First-principles data

With r²SCAN+rVV10, we obtain for a free-standing (111) film of 5 cation layers cut from polar orthorhombic (Pca21) ZrO2 (polar axis c, at +1.5% biaxial strain, with 1 × (OH⁻ added on the positive face and H⁺ added on the negative face) per 47 Å² cell) (remark: not checked against measurements; sensitive to the arrangement of H; the k-mesh can miss a band edge) an IE (positive polar face) of 6.50 eV, an E_vac − E_VBM at the negative polar surface of 5.97 eV, an electron affinity (EA) on the face with positive polarisation charge of 2.50 eV, an electron affinity (EA) on the face with negative polarisation charge of 1.97 eV and a computed energy gap (counting any surface states) of 4.00 eV. Calculations on an unsupported 3-cation-layer HfO2 (110) slab cleaved from the monoclinic P21/c phase (bare) with one-shot HSE06 on r²SCAN+rVV10 orbitals and geometries (remark: not checked against measurements; it may have no barrier to the lower form; only metastable; the k-mesh can miss a band edge) yield an ionisation energy on the higher-vacuum-level side of 6.27 eV, an ionisation potential referenced to the lower of the two faces' vacuum levels of 6.16 eV, an electron affinity Eea of the termination with the higher vacuum energy of 1.77 eV, an electron affinity (E_vac − EC), lower-E_vac surface of 1.66 eV and a computed energy gap (counting any surface states) of 4.50 eV. Calculations on a free-standing (111) film of 3 cation layers cut from polar orthorhombic (Pca21) Hf0.5Zr0.5O2 (polar axis c, Hf and Zr in alternate planes, bare) with HSE06 on r²SCAN+rVV10 geometries (remark: not checked against measurements; the k-mesh can miss a band edge) yield an IE (positive polar face) of 6.97 eV, an E_vac − E_VBM at the negative polar surface of 7.92 eV, an electron affinity (EA) on the face with positive polarisation charge of 2.14 eV, an electron affinity (EA) on the face with negative polarisation charge of 3.08 eV and a computed energy gap (counting any surface states) of 4.84 eV. Calculations on a free-standing (112) film of 6 cation layers cut from anatase (I41/amd) TiO2 (with 1 × (O added as a peroxide) on each face per 29 Å² cell) with HSE06 on r²SCAN+rVV10 geometries (remark: this method missed its lab check; the k-mesh can miss a band edge) yield an ionisation energy from the bulk band edge (mean of both faces) of 9.05 eV. Calculations on a free-standing (001) film of 6 cation layers cut from polar orthorhombic (Pca21) HfO2 (polar axis c, 1×2 cell, with 2 × (OH⁻ added on the positive face and H⁺ added on the negative face), doped with 2 In for Hf and 1 O vacancy per 52 Å² cell, dopants in the outermost cation layer at the polarization's negative face) with r²SCAN+rVV10 (remark: not checked against measurements; sensitive to the arrangement of H; the k-mesh can miss a band edge) yield an IE (positive polar face) of 6.69 eV, an E_vac − E_VBM at the negative polar surface of 5.69 eV, an electron affinity (EA) on the face with positive polarisation charge of 3.70 eV, an electron affinity (EA) on the face with negative polarisation charge of 2.70 eV and a computed energy gap (counting any surface states) of 2.99 eV. With one-shot HSE06 on r²SCAN+rVV10 orbitals and geometries, we obtain for a free-standing (101) film of 6 cation layers cut from tetragonal (P42/nmc) HfO2 (indexed on a 3.6 × 3.6 × 5.2 Å cell, bare, doped with 1 Ba for Hf and 1 O vacancy per 45 Å² cell, dopants in the outermost cation layer) (remark: not checked against measurements; the doped film is only metastable; the k-mesh can miss a band edge) an E_vac − E_VBM at the surface closest to the dopants of 6.36 eV, an ionization potential on the side away from the dopants of 7.64 eV, an electron affinity (E_vac − EC), near-dopant face of 0.80 eV, an electron affinity χ on the far side of the film of 2.08 eV and a computed energy gap (counting any surface states) of 5.56 eV.